First-principles data

We ran HSE06+D3 on WS<sub>2</sub> (P-6m2) (at 4.5 GPa) and found that its volume change is -7.542 %. When CO<sub>2</sub> (P4<sub>2</sub>/mnm) (at 1.5 GPa) is calculated with HSE06+D3 (remark: doubtful: two programs disagree under rVV10), the volume change is -12.71 %.